Simulation summary

r2SCAN+D3(BJ) run on AcSbOSe2 (P4/nmm), sheet, 1 layer finished: formation energy per atom = -1.8 eV atom⁻¹
PBEsol run on HfTi4MoN6 (C2/m) finished: min. optical phonon freq. at Γ (imag. as negative) = 94.74 cm^-1
MACE-MPA-0 (machine-learned potential) run on ScTeS (Cmcm), neutral Sc vacancy, 36-atom cell, from the pure elements finished: E_form = 3.6 eV
r²SCAN run on Sc3Ni4P4 (C2/m), neutral Va_P defect (6-fold site), supercell size: 33 atoms finished: average outward breathing displacement of the defect's nearest neighbours = 0.045 angstrom, largest atomic shift in the host crystal = 0.128 angstrom
optB88-vdW run on NbNi14Zn (P4/mmm) finished: density of states N(E) averaged over approximately E_F ± 0.4 eV = 1.363 states/eV per atom, spin polarisation of the electronic states near the Fermi level = -37.31 %, max. atomic spin moment m_s = 0.671 Bohr magnetons
HSEsol run on CaPdAuGa2, thin film exposing the (100) face, slab thickness of about 8 Å, indexed in the ordered cell, Au atoms nearest the surface replaced with Cu finished: density of states N(E) averaged over approximately E_F ± 0.2 eV = 0.454 states/eV per atom
LDA run on RhIn2 (Fm-3m), (111) face, 10.9-Å-thick slab finished: surface energy per unit area = 1.0 J/m^2
LDA run on Cu5In (P-62m), (10-10) face, 11.9-Å-thick slab finished: work function Φ = 4.6 eV
r2SCAN+rVV10 run on ZnMoO4 (C2/c), isolated sheet, layer number N = 1 finished: IP = 8.0 eV
PET-OMat-S (machine-learned potential) run on Ca2AgIn5 (I4/mmm), neutral H_i defect, 32-atom cell, μ_i = μ_i(pure element) finished: E_form = 0.1 eV
PBEsol run on Nb3Se4 (P6_3/m), Rh_Nb defect, 16.7% Rh-doped finished: density of states N(E) averaged over approximately E_F ± 0.4 eV = 0.502 states/eV per atom
SevenNet-l3i5 (machine-learned potential) run on Au8Al (I4/mmm), (101) face, 3.6-Å-thick slab finished: surface energy per unit area = 0.8 J/m^2